Calculated properties

When orthorhombic Ba2AlGe2 (space group Ibam, orthorhombic) (species: Ge) is calculated with r²SCAN, the energy released by reaction with elemental solid Ge is 0.62 eV per Ge atom and the first-step mass gain due to Ge uptake is 8.1 %.